DFT results

Compound & System & Method & Remark & Result \\
\hline
2H-tungsten diselenide & point defect C(i) & DD-RSH-CAM & - & nearest-neighbor C-Se distance (charge state 0) 1.82 Å; nearest-neighbor C-Se distance (charge state -1) 1.83 Å; nearest-neighbor C-Se distance (charge state -2) 1.86 Å \\
W(110) (clean) vs. a-SiO2 (4.1 OH nm⁻²) & initial uptake of dichlorobis(cyclopentadienyl)hafnium after the inhibitor acetylacetone (enol) (100 Pa; a layer with a one-molecule gap in each cell wherever it stays), precursor pressure at the surface 10 Pa & transition-state theory on r2SCAN+rVV10 (no better than guessing on published processes) & this method missed its lab check on sticking probabilities; first steps on ideal surfaces, not a film's selectivity; one patch of a glass that a learned potential made; the limits are for a further step that takes 1 s or no time; the reference surface relaxed to a lower form; the slab has a lower form; this approach missed its lab check on selectivity; uptake on SiO2 may be too low; uptake on W(110) may be too high & lower estimate of log10 of the relative uptake rate, W(110) vs. SiO2, at T = 150 °C 0.0; orders of magnitude by which uptake on W(110) is faster than on SiO2 at 150 °C, upper limit 2.0 \\
gas-phase EI fragmentation pathway WF5 + e⁻ → WF4 + F⁺ + 2e⁻ & - & ωB97M-V//ωB97X-D3(BJ) & not checked against measurements & 0 K thermochemical limit for the reaction 22.02 eV \\
an extra Al atom in fluorosilicate glass (SiOF) with 7% F & charge +1, Fermi level at mid-gap, mean over cells' lowest sites & PBEsol on r2SCAN geometries & not checked against measurements; the glass is a bond-switching model & insertion energy relative to bulk Al 1.35 eV; dissolution energy with respect to a free Al atom -2.46 eV \\